DFT results

Crystal & Symmetry & Functional & Calculated band gap [eV] \\
\hline
Rb7Pt6Sb4 & R-3m & r²SCAN & 0.0 \\
C₂HO₂NS₂ & P2₁/c, no. 14 & rev-vdW-DF2 & 2.9 \\
CsClO₄ & P4/nbm, no. 125 & HSE06 & 7.4 \\
EuGe & Pnma, no. 62 & PBE & 0.0 \\
TaMnAs₂F & Ima2, no. 46 & HSE06 & 0.0 \\
MgVO₂(OH)₂ & Cc, no. 9 & HSE06 & 2.5 \\
Na₃GeO₃ & R3̄, no. 148 & HSE06 & 3.9 \\
ScAuAl & P6̄2c, no. 190 & r²SCAN & 0.0 \\
Cs₂Cd₆Te₇ & P3̄, no. 147 & r2SCAN+rVV10 & 1.7 \\
Rb₂Co₃S₄ & Ibam, no. 72 & r²SCAN & 1.0 \\
CaTaF₇ & Imm2, no. 44 & HSE06 & 7.7 \\
dolomite-type BaTi(BO₃)₂ & R3̄, no. 148 & r2SCANh & 3.9 \\